Simulation summary

PBEsol predicts that Ca2Ga4Na (space group Immm) (under biaxial strain of -2.25% in the (100) plane, other dimensions fixed) has a density of states within about 0.2 eV of the Fermi level of 0.425 states/eV per atom and a mean in-plane stress, positive in tension of -3.042 GPa.
mBEEF gives FeCoSi (space group P63/mmc) a density of states within about 0.2 eV of the Fermi level of 0.677 states/eV per atom, a spin polarisation near the Fermi level of -33.43 % and a largest spin moment on one atom of 2.503 μB.
revTPSS predicts that CN3Si4 (space group Cmmm) has a density of states within about 0.2 eV of the Fermi level of 0.246 states/eV per atom.
r²SCAN+rVV10 predicts that CsCl-type CoSi (under biaxial strain of -3% in the (001) plane) has a density of states within about 0.2 eV of the Fermi level of 0.429 states/eV per atom, a mean Fermi velocity of 3.619 10⁵ m/s, a spin polarisation near the Fermi level of -47.40 %, a largest spin moment on one atom of 0.720 μB and a mean in-plane stress, positive in tension of -2.896 GPa.
r²SCAN predicts that RuCo6Ag3 (space group P3m1) has a density of states within about 0.2 eV of the Fermi level of 0.741 states/eV per atom, a spin polarisation near the Fermi level of -40.35 % and a largest spin moment on one atom of 2.016 μB.
LDA gives CaIn2Sb (space group P4/mmm) (at 1.5 GPa) a density of states within about 0.2 eV of the Fermi level of 0.432 states/eV per atom and a mean Fermi velocity of 7.516 10⁵ m/s.
HSE06 gives Ti5Al2C3 (space group R-3m) (+2% uniaxial strain along [11-20]) a density of states within about 0.2 eV of the Fermi level of 0.227 states/eV per atom, an energy relative to the unstrained cell of 5.512 meV/atom and a uniaxial stress, positive in tension of 6.702 GPa.
PBEsol gives V4PbC2As (space group P-6m2) a density of states within about 0.2 eV of the Fermi level of 0.685 states/eV per atom, a shear modulus (Hill average) of 93.47 GPa, a Young's modulus (Hill average) of 238.4 GPa, an elastic constant C11 of 305.0 GPa, an elastic constant C12 of 107.4 GPa and an elastic constant C13 of 121.0 GPa.
PBEsol gives Pt7Ta (space group Fm-3m) a density of states within about 0.2 eV of the Fermi level of 0.926 states/eV per atom.
PBEsol gives RuPdAs (space group F-43m) (on the lattice of RuPdP) a density of states within about 0.2 eV of the Fermi level of 0.366 states/eV per atom and a mean Fermi velocity of 7.581 10⁵ m/s.
vdW-DF-cx gives Hf3SSeTe4 (space group P3m1) a density of states within about 0.2 eV of the Fermi level of 0.200 states/eV per atom.
PBEsol gives CrV3C2N2 (space group P-6m2) a density of states within about 0.2 eV of the Fermi level of 0.709 states/eV per atom, a spin polarisation near the Fermi level of -7.66 % and a largest spin moment on one atom of 0.255 μB.
rSCAN predicts that Ti3SnC (space group Pm-3m) has a density of states within about 0.2 eV of the Fermi level of 1.101 states/eV per atom.
r²SCAN predicts that Ag2HgPd4 (space group Immm) has a density of states within about 0.2 eV of the Fermi level of 0.577 states/eV per atom.
LDA+SOC gives Mo5Ta3 (space group R32) a density of states within about 0.2 eV of the Fermi level of 0.845 states/eV per atom.
LDA (VWN) gives C2HfNb3P2 (space group P3m1) a density of states within about 0.2 eV of the Fermi level of 0.251 states/eV per atom.